{"formula": "CdSn2O3", "sg": "#12", "case": "under uniaxial strain of +2.4% in the [010] direction", "xc": "r2SCAN", "lattice parameter a [Å]": 9.882, "unit cell dimension b [Å]": 5.620, "unit-cell parameter c [Å]": 8.454, "crystal density [g/cm3]": 6.132, "mean distance to the closest neighbouring atom [Å]": 2.169, "d_min(Sn–first shell) [Å]": 2.130}
{"formula": "ordered Si2.5Ge0.5C2", "sg": "#160", "xc": "PBEsol", "formation energy [eV atom⁻¹]": -0.02}
{"formula": "Ga4Al2N3P3", "sg": "P3m1", "case": "at 6 GPa", "xc": "SevenNet-l3i5 (machine-learned potential)", "mean atomic volume [Å^3/atom]": 14.9}
{"formula": "SnSi2O6", "sg": "#5", "xc": "PBEsol", "mean atomic volume [Å^3/atom]": 14.1}